Simulation summary

| crystal | system | functional | remark | result |
|---|---|---|---|---|
| α-cristobalite SiO2(101) with 4.9 single Si-OH groups per nm² | reaction O-AlMe(OiPr)* + NH3 → O-Al(NH2)(OiPr)* + CH4 (co-reactant's ligand exchange; following O-H* + AlMe2(OiPr) → O-AlMe(OiPr)* + CH4; the grafted Al is bonded to one O and one OH of the surface), surface cell area 1.63 nm² | ωB97M-V//r2SCAN+rVV10 with a CCSD(T) cluster correction | r2SCAN+rVV10 missed its lab check on barriers | activation barrier relative to the adsorbed state 1.82 eV; E_TS relative to separated reactants 1.01 eV; energy barrier of the reverse surface reaction, from adsorbed products 1.86 eV |
| F-terminated α-Al2O3(0001) (15.3 F/nm²) | ligand transfer F* + BCl3 → Cl* + BFCl2, which hands Cl to a top Al atom (originally bonded to 3 O and 3 F), surface unit cell of 1.37 nm² | HSE06-D3(BJ)//r2SCAN+rVV10 | r2SCAN+rVV10 missed its lab check on barriers; a surface atom is also pulled from its site | activation barrier relative to the adsorbed state 2.76 eV; transition state energy with respect to the separated reactants 2.37 eV; transition-state energy relative to the adsorbed products 0.66 eV; overall barrier including desorption (largest rise from any state to a later one) 2.76 eV |
| chlorine-passivated Si(100)-2×1 surface with one chlorine atom on each dimer atom | etch step (*Si)2(*SiCl)SiCl + HCl(g) → (*Si)2SiCl2 + *SiHCl (HCl breaking the Si-Si dimer bond; biaxially strained by -2%), 1.14 nm² supercell | HSE06-D3(BJ)//r2SCAN+rVV10 with a ωB97M-V cluster correction | r2SCAN+rVV10 missed its lab check on barriers | activation barrier relative to the adsorbed reactants 2.06 eV; TS energy relative to isolated reactants 1.91 eV; reverse activation barrier 1.82 eV; effective barrier (largest energy rise from an earlier to a later state along the pathway) 2.06 eV |
| otherwise H-terminated Ge(110) | reaction AsCl3(g) → AsCl2* + Cl* (dissociative adsorption) at two bonded surface atoms (bare Ge and bare Ge), surface cell area 1.36 nm² | HSE06-D3(BJ)//r2SCAN+rVV10 | r2SCAN+rVV10 missed its lab check on barriers | activation barrier relative to the adsorbed state 0.14 eV; E_TS relative to separated reactants -0.56 eV; barrier for the reverse reaction 1.81 eV; overall reaction barrier, maximum energy rise from any state to a subsequent state 0.14 eV |